Calculated properties

r²SCAN run on Si diffusion along the Σ11 (113)[1-10] symmetric tilt grain boundary in bcc Mo (remark: this method missed its lab check) finished: relative energy of substitutional Si, referenced to the most stable Si state there = 0.00 eV, energy difference between the substitutional Si–vacancy pair on Mo sites and the most stable state of Si there = 1.25 eV, Si interstitial(cy) energy relative to the Si ground-state configuration there = 0.82 eV